Compound; Case; Theory; Remark; Computed Eg(doped) − Eg(undoped), taken between host-like band edges [eV]
Zn2SnO4 (P4122) with Sb on 12.5% of the Sn sites (1.5×10²¹ cm⁻³); periodic array of neutral dopants, at the undoped r2SCAN lattice, no spin-orbit coupling; DFT (r2SCAN); the same calculation in HSE06 missed its lab check; -0.101
Cd-doped GaSb (F-43m, 6.25% of Ga sites substituted, 1.1×10²¹ cm⁻³); periodic array of neutral dopants, at the undoped r2SCAN+rVV10 lattice, no spin-orbit coupling; DFT (r2SCAN); the same calculation in HSE06 missed its lab check; -0.022